{"formula": "2H-carborundum", "case": "substitutional Bi impurity at the Si site (Bi_Si), site fraction 1/18", "xc": "WC", "remark": "doubtful: it includes the strain energy of another functional's geometry", "ΔE_sub [eV]": 6.56}
{"formula": "ordered HfVGe₀.₅Si₀.₅", "sg": "No. 99", "case": "substitutional Zr impurity at the vanadium site (Zr_V), site fraction 1/8", "xc": "DFT (PBEsol)", "ΔE_sub [eV]": 0.46}
{"formula": "AlGaInBSb₄", "sg": "No. 8", "xc": "DFT (r2SCAN)", "electronic density of states near the Fermi level (within about 0.2 eV) [states/eV per atom]": 0.059}
{"formula": "Bi2O2Te", "sg": "C2/m", "xc": "SevenNet-l3i5 (machine-learned potential)", "volume per atom [Å³/atom]": 20.8}
{"formula": "ordered Sn₀.₅Ge₀.₅O₂(100) slab", "sg": "No. 119", "case": "thickness t = 7.8 Å", "xc": "DFT (PBE)", "surface energy γ [J/m²]": 0.72}
{"formula": "HfCs₂S₃", "sg": "No. 11", "xc": "HSE06@PBE", "computed band gap [eV]": 2.53}
{"formula": "MoSeTe", "sg": "R3m", "case": "sheet, 2 layers", "xc": "PBE+D3(BJ)", "conduction-band effective mass [m0]": 0.62}
{"formula": "CrTiSe₂", "sg": "No. 164", "xc": "PET-OMat-S (machine-learned potential)", "volume per atom [Å³/atom]": 17.9}
{"formula": "TeSe₅", "sg": "No. 5", "case": "substitutional P impurity at the Te site (P_Te), biaxially strained by +1.5% in the ordered crystal's own (010) plane, 1 out of 6", "xc": "DFT (PBE)", "remark": "doubtful: it includes the strain energy of another functional's geometry", "ΔE_sub [eV]": 0.49}
{"formula": "CdPt₅As", "sg": "No. 123", "xc": "RPBE", "remark": "doubtful: the average over energy may be far from the value at the Fermi level itself, and can even change the other way", "electronic density of states near the Fermi level (within about 0.4 eV) [states/eV per atom]": 0.426}
{"formula": "Ni₂Pd₂PtFe(100) slab", "sg": "No. 5", "case": "thickness t = 4.3 Å", "xc": "DFT (r2SCAN)", "remark": "doubtful: it includes the strain energy of another functional's geometry", "surface energy γ [J/m²]": 1.63}
{"formula": "ordered Zn₀.₅Cd₀.₅Ni₂O₄", "sg": "No. 216", "xc": "SevenNet-0 (machine-learned potential)", "remark": "doubtful: the cell and its end members may not have kept one structure", "mixing enthalpy with respect to Fd3̄m ZnNi₂O₄ and Fd3̄m CdNi₂O₄ [meV/atom]": 9.302}